First-principles data

Task: estimate the SG4 result for rhombohedral InGa5BSb7 (R3m, rhombohedral).
Answer: volume per atom 28 Å³/atom

Q: What does HISS give for monoclinic wolframite-type CuWO4 (remark: not the ground state)?
A: The magnetic moment per atom is 0.2 Bohr magnetons per atom.

Task: estimate the r2SCAN+D3(BJ) result for monoclinic HgPtCl6 (C2/m, monoclinic) (uniaxial strain ε = -1.5% along [001]) (remark: without LO-TO splitting).
Answer: highest-frequency Γ mode without LO–TO splitting 338 cm⁻¹

Q: What does PBEsol give for orthorhombic MgIr3 (Imm2, orthorhombic)?
A: The K0 is 273 GPa.

Q: What does PBEsol+DMFT give for MnO2 (Pnnm) (at 4.5 GPa)?
A: The largest local d moment surviving at long times in the paramagnet is 2.894 μB and the max. instantaneous d moment is 3.101 μB.

Q: What does N12 give for Nb2IrZn (P4/mmm)?
A: The calculated energy band gap is 0.0 eV.

Q: What does HSE06 give for tetragonal TaSc2Ru3 (P4/mmm, tetragonal) (at the lattice parameters of TaTi2Ru3)?
A: The calculated energy band gap is 0.0 eV.

Q: What does PBEsol give for rhombohedral InAl4P4As (R3m, rhombohedral) (uniaxial strain ε = -2% along [1-100]) (remark: without LO-TO splitting)?
A: The highest-frequency Γ mode without LO–TO splitting is 463 cm⁻¹.

Task: estimate the r2SCAN result for Cs2YbCl4 (I4/mmm) (at 3 GPa) (remark: without LO-TO splitting).
Answer: highest-frequency Γ mode without LO–TO splitting 306 cm⁻¹

Task: estimate the r2SCAN-L result for trigonal HfZr5C3N3 (P3m1, trigonal).
Answer: formation energy per atom -1.3 eV atom⁻¹

Q: What does r2SCAN give for Al4PAs3 (Amm2)?
A: The formation energy per atom is -0.7 eV atom⁻¹.

Task: estimate the r2SCAN result for trigonal Pb2GeSn (P3m1, trigonal) (remark: without LO-TO splitting).
Answer: highest-frequency Γ mode without LO–TO splitting 175 cm⁻¹